DFT results

Task: estimate the MVS result for WSr3O6 (C2/m).
Answer: m_e* 1.00 m₀

Q: What does HSE06 give for CsVCl6 (F-43m)?
A: The m_e* is 3.20 m₀.

Q: What does r2SCAN+rVV10 give for C6H4N2Se (P21/c) (pressure: 3 GPa) (remark: doubtful)?
A: The m_e* is 2.36 m₀.

Task: estimate the WC result for MnCs2F2Cl4 (I4/mmm).
Answer: m_e* 1.26 m₀